Li2Cu2O3 (C2/c, monoclinic) / r²SCAN / largest atom-resolved magnetic moment 0.59 μB / μ_0M_s 0.00 T / lowest energy among non-FM spin configurations, referenced to FM -26 meV per magnetic atom